Q: What does r2SCAN+rVV10 give for K2BeSe2 (Ibam)?
A: The density is 3.11 g/cm³, the energy above competing phases is -49 meV/atom and the cohesive energy is 3.47 eV/atom.

Task: estimate the r2SCAN, from the Fermi surface result for Ni4GeSi3 (P21/m, monoclinic).
Answer: mean plasma frequency 5.22 eV

Task: estimate the r2SCAN meta-GGA result for NaAlAsO4F (C2/c, monoclinic).
Answer: formation energy -2.45 eV per atom

Q: What does r2SCAN meta-GGA give for Hf3GeN2(10-10) (P63/mmc, hexagonal)?
A: The adsorption energy of F by r2SCAN is -2.607 eV.

Q: What does r2SCAN+rVV10 give for Cr2P (P-62m)?
A: The density is 5.73 g/cm³, the energy above competing phases is -17 meV/atom, the cohesive energy is 4.09 eV/atom and the states at Fermi level is 0.64 per eV per atom.

Task: estimate the r2SCAN+rVV10 result for Ni2La2Te (P-6m2, hexagonal).
Answer: bulk modulus 73 GPa

Task: estimate the the study of adsorption in HSE06+D4 (starting from r2SCAN's structures) result for InPd2Tb2(201) (P4/mbm, tetragonal).
Answer: adsorption energy of H by HSE06+D4 -0.62 eV, adsorption energy of S by HSE06+D4 -2.62 eV and adsorption energy of H less that of S by HSE06+D4 2.00 eV

Task: estimate the r2SCAN meta-GGA result for TiHoGe (P4/nmm, tetragonal).
Answer: density 7.63 g/cm³, energy above competing phases -52 meV/atom and states at Fermi level 0.37 per eV per atom

Q: What does r2SCAN meta-GGA give for a dilute Mo solute in HfZr3N2 (P-3m1)?
A: The heat of solution of Mo is 1.40 eV, the heat of solution of Mo at saturation is 1.59 eV and the change of volume by one atom of Mo is -5.0 Å³.

Q: What does r2SCAN meta-GGA give for NaCl-type SnAs(210)?
A: The surface energy is 0.51 J/m².

Task: estimate the r2SCAN meta-GGA result for Ni6Ho3Si2 (Im-3m, cubic).
Answer: bulk modulus 133 GPa

Task: estimate the r2SCAN meta-GGA result for Al4NiZnO8 (R3m, rhombohedral).
Answer: largest atomic moment 1.61 μB, magnetisation 0.00 T and lead of parallel spins over the best other order -10 meV per magnetic atom

Q: What does r2SCAN meta-GGA give for Ir3Hf2Ca (P4/mmm, tetragonal) (remark: the magnetic order is undecided)?
A: The net magnetic moment is 0.01 μB per atom.

Q: What does r2SCAN+rVV10 give for In5As3Se3 (Pmm2, orthorhombic)?
A: The density is 5.38 g/cm³, the energy above competing phases is 14 meV/atom and the cohesive energy is 3.25 eV/atom.

Q: What does r2SCAN+rVV10 give for CsSH (I4/m, tetragonal)?
A: The bulk modulus is 18 GPa.

Q: What does r2SCAN meta-GGA give for Ti3Hf2Ge3(10-12) (P63/mcm, hexagonal)?
A: The surface energy is 1.58 J/m².